DFT results

1. Mo2Se3Te (P3m1), -2.4% biaxial strain in the (0001) plane: GLLB-SC (remark: doubtful) direction-averaged hole mass mh (harmonic mean) 0.937 m0
2. trigonal Mg₅HgS₆ (P3m1): DFT (PBEsol) direction-averaged hole mass mh (harmonic mean) 0.487 m0
3. monoclinic Mo₄Se₇Te (Cm), +1% [001] uniaxial strain: rev-vdW-DF2 direction-averaged hole mass mh (harmonic mean) 1.071 m0, E_strained − E_unstrained 0.945 meV atom⁻¹, longitudinal stress in uniaxial tension (+) or compression (−) 1.522 GPa
4. trigonal Ba₂SrTi₃O₉ (P3̄m1): r²SCAN+rVV10 (remark: doubtful) direction-averaged hole mass mh (harmonic mean) 1.154 m0
5. monoclinic AgCu₅I₆ (Pm), +0.75% [010] uniaxial strain: GFN1-xTB (tight binding) direction-averaged hole mass mh (harmonic mean) 0.837 m0, E_strained − E_unstrained 0.240 meV atom⁻¹, longitudinal stress in uniaxial tension (+) or compression (−) 0.339 GPa
6. Pb6SeTe5 (P2/m), +1.5% shear strain between [100] and [001]: DFT (PBEsol) (remark: doubtful) direction-averaged hole mass mh (harmonic mean) 0.099 m0
7. Cs4WTeO6 (P3), +2.25% shear strain between [1-100] and [11-20]: DFT-LDA (remark: doubtful) direction-averaged hole mass mh (harmonic mean) 1.268 m0
8. tetragonal NaSb₂NbO₆ (P4mm), 1 GPa: PBE+D3(BJ) direction-averaged hole mass mh (harmonic mean) 1.087 m0
9. HfGe4SiN8 (C2/m), -2.25% uniaxial strain along [001]: GLLB-SC direction-averaged hole mass mh (harmonic mean) 0.524 m0
10. orthorhombic SrAl₂ZrO₆ (Imm2), -0.8% biaxial strain parallel to (001): DFT (PBE) (remark: doubtful) direction-averaged hole mass mh (harmonic mean) 1.293 m0
11. tetragonal HfTiO₄ (P4/nbm): GLLB-SC (remark: doubtful) direction-averaged hole mass mh (harmonic mean) 3.462 m0
12. HfSnO4 (Cmmm): DFT (PBE) direction-averaged hole mass mh (harmonic mean) 1.738 m0